Compound; Space group; Functional; Result
CaCu2F8; I422, #97; r2SCAN meta-GGA; "DOS effective mass md* of the conduction band 7.4 m0; effective DOS Nc (T = 300 K) 5e+20 cm⁻³; splitting between the lowest and second-lowest conduction bands 0.05 eV; effective mass (holes) 7.2 m0; valence-band density-of-states effective mass 12 m0; NV (300 K) 1e+21 cm⁻³"
Bi2VSe4; C2/m, #12; r2SCAN+rVV10; "DOS effective mass md* of the conduction band 0.59 m0; effective DOS Nc (T = 300 K) 1.1e+19 cm⁻³; gap to the next-higher conduction band in the same spin channel 0.02 eV; absolute energy difference between the majority- and minority-spin conduction band edges 0.02 eV; effective mass (holes) 2.7 m0; valence-band density-of-states effective mass 1.5 m0"
SrNi2V2O8; I41cd, #110; r2SCAN+U; "DOS effective mass md* of the conduction band 9.3 m0; effective DOS Nc (T = 300 K) 7.1e+20 cm⁻³; gap to the next-higher conduction band in the same spin channel 0.00 eV; effective mass (holes) 15 m0; valence-band density-of-states effective mass 11 m0; NV (300 K) 9.1e+20 cm⁻³"
Ra3Y2Cu2PtO10; C2/m, #12; r2SCAN meta-GGA; "DOS effective mass md* of the conduction band 24 m0; effective DOS Nc (T = 300 K) 3e+21 cm⁻³; gap to the next-higher conduction band in the same spin channel 1.25 eV; effective mass (holes) 4.9 m0; valence-band density-of-states effective mass 4.4 m0; NV (300 K) 2.3e+20 cm⁻³"
CaCoTeO6; Cc, #9; r2SCAN+U; "DOS effective mass md* of the conduction band 11 m0; effective DOS Nc (T = 300 K) 9.7e+20 cm⁻³; gap to the next-higher conduction band in the same spin channel 0.00 eV; absolute energy difference between the majority- and minority-spin conduction band edges 0.34 eV; effective mass (holes) 5.9 m0; valence-band density-of-states effective mass 5.6 m0"
LiPb2US5; Cmc21, #36; r2SCAN+rVV10; "DOS effective mass md* of the conduction band 6.7 m0; effective DOS Nc (T = 300 K) 4.3e+20 cm⁻³; gap to the next-higher conduction band in the same spin channel 0.00 eV; effective mass (holes) 0.90 m0; valence-band density-of-states effective mass 1.6 m0; NV (300 K) 5.3e+19 cm⁻³"
AuIn2S3Cl; R-3m, #166; r2SCAN meta-GGA; "DOS effective mass md* of the conduction band 0.13 m0; effective DOS Nc (T = 300 K) 1.2e+18 cm⁻³; splitting between the lowest and second-lowest conduction bands 0.70 eV; effective mass (holes) 1.2 m0; valence-band density-of-states effective mass 9.0 m0; NV (300 K) 6.8e+20 cm⁻³"
Sm4Si2O7Se3; I41/amd, #141; r2SCAN meta-GGA; "DOS effective mass md* of the conduction band 4.2 m0; effective DOS Nc (T = 300 K) 2.1e+20 cm⁻³; splitting between the lowest and second-lowest conduction bands 0.00 eV; effective mass (holes) 1.0 m0; valence-band density-of-states effective mass 0.95 m0; NV (300 K) 2.3e+19 cm⁻³"
CuPuF6; P-1, #2; r2SCAN meta-GGA; "DOS effective mass md* of the conduction band 14 m0; effective DOS Nc (T = 300 K) 1.2e+21 cm⁻³; gap to the next-higher conduction band in the same spin channel 0.10 eV; absolute energy difference between the majority- and minority-spin conduction band edges 1.05 eV; effective mass (holes) 3.7 m0; valence-band density-of-states effective mass 2.9 m0"
Ca6Ge2O; P21/c, #14; r2SCAN meta-GGA; "DOS effective mass md* of the conduction band 0.67 m0; effective DOS Nc (T = 300 K) 1.4e+19 cm⁻³; splitting between the lowest and second-lowest conduction bands 0.00 eV; effective mass (holes) 2.6 m0; valence-band density-of-states effective mass 2.8 m0; NV (300 K) 1.2e+20 cm⁻³"
Na2PbNpO6; P21/c, #14; r2SCAN meta-GGA; "DOS effective mass md* of the conduction band 3.0 m0; effective DOS Nc (T = 300 K) 1.3e+20 cm⁻³; gap to the next-higher conduction band in the same spin channel 0.08 eV; valence-band density-of-states effective mass 37 m0; NV (300 K) 5.6e+21 cm⁻³; splitting between the top valence band and the next same-spin band 0.37 eV"
Cs2Cd3Br8; C2/m; r2SCAN+rVV10; "DOS effective mass md* of the conduction band 0.40 m0; effective DOS Nc (T = 300 K) 6.4e+18 cm⁻³; splitting between the lowest and second-lowest conduction bands 0.94 eV; effective mass (holes) 7.2 m0; valence-band density-of-states effective mass 11 m0; NV (300 K) 9e+20 cm⁻³"
CsKIrF6; P312, #149; r2SCAN meta-GGA; "DOS effective mass md* of the conduction band 9.8 m0; effective DOS Nc (T = 300 K) 7.7e+20 cm⁻³; gap to the next-higher conduction band in the same spin channel 2.91 eV; absolute energy difference between the majority- and minority-spin conduction band edges 2.73 eV; valence-band density-of-states effective mass 25 m0; NV (300 K) 3.1e+21 cm⁻³"
C13H11FeNO; P-1, #2; r2SCAN+rVV10; "DOS effective mass md* of the conduction band 10 m0; effective DOS Nc (T = 300 K) 8.2e+20 cm⁻³; splitting between the lowest and second-lowest conduction bands 0.03 eV; valence-band density-of-states effective mass 33 m0; NV (300 K) 4.7e+21 cm⁻³; energy separation between the two highest valence bands 0.00 eV"
C7H6O4S; P21/c, #14; r2SCAN+rVV10; "DOS effective mass md* of the conduction band 6.8 m0; effective DOS Nc (T = 300 K) 4.4e+20 cm⁻³; splitting between the lowest and second-lowest conduction bands 0.00 eV; effective mass (holes) 2.9 m0; valence-band density-of-states effective mass 8.5 m0; NV (300 K) 6.2e+20 cm⁻³"
PdThTe2; P3m1, #156; r2SCAN+rVV10; "DOS effective mass md* of the conduction band 3.4 m0; effective DOS Nc (T = 300 K) 1.6e+20 cm⁻³; splitting between the lowest and second-lowest conduction bands 0.77 eV; effective mass (holes) 0.90 m0; valence-band density-of-states effective mass 1.2 m0; NV (300 K) 3.5e+19 cm⁻³"